Crystal; Space group; System; Method; Workfunction [eV]
Hf2Zr2CN; Cmmm; (100) surface, 15.1 Å film; optB88-vdW; 2.96
Fe3Pt; P6_3/mmc; (10-10)-oriented surface, 11.2 Å thick; hybrid DFT (HSE06); 4.58
LaNi2PSn; P4/nmm; (100)-oriented surface, 4.3 Å thick; HSEsol; 3.98
ordered Ta2W0.5Mo0.5; P4/mmm; (110)-oriented surface, 4.5 Å thick; N12; 4.34